MnMo₅ in Cmmm, No. 65 by GGA-PBEsol (remark: not the ground state) → wavenumber of the lowest-lying optical phonon at the Brillouin zone centre (negative if imaginary) 135.2 cm-1
ordered In₀.₆Ga₀.₄Sb in I-4m2, No. 119 by GGA-PBEsol → wavenumber of the lowest-lying optical phonon at the Brillouin zone centre (negative if imaginary) 32.89 cm-1
C₁₂H₄Br₄O₂ in P2₁/c, No. 14 by PET-OMAD-S+D3(BJ) (machine-learned potential) → wavenumber of the lowest-lying optical phonon at the Brillouin zone centre (negative if imaginary) 33.93 cm-1
C10H4Br2N4S4 in P21/c by HSE06+D3(BJ) → wavenumber of the lowest-lying optical phonon at the Brillouin zone centre (negative if imaginary) 28.77 cm-1